Computed values

crystal  space group  method  remark  E_mix (ref. Sr2Sb2O7 and Ba2Sb2O7, both Cmcm) [meV per atom]
ordered Ba0.5Sr1.5Sb2O7  Amm2  PBEsol  doubtful: the cell and its end members may not have kept one structure  4.923